Task: estimate the LAK ΔSCF on r2SCAN geometries result for a Ga atom (neighbours O at 1.88, 1.94, 1.97 and 1.98 Å; H at 1.68 Å; nearest metal Ga at 2.81 Å; 1.68 Å from the defect) at interstitial H (charge -1; as H on metal; nearest metals Ga at 1.7 Å, Ga at 2.0 Å, Ga at 2.5 Å, Zn at 2.9 Å and Ga at 3.1 Å) in amorphous gallium zinc oxide with an atomic Ga:Zn ratio of 5:1 (remark: not checked against measurements; a learned potential made the glass; usually not the lowest form at this charge; without the cell's charged background, about 0.2 eV higher per unit of positive charge).
Answer: core-electron binding energy shift ΔCEBE of Ga 2p from the Ga mean in the defect-free film -0.25 eV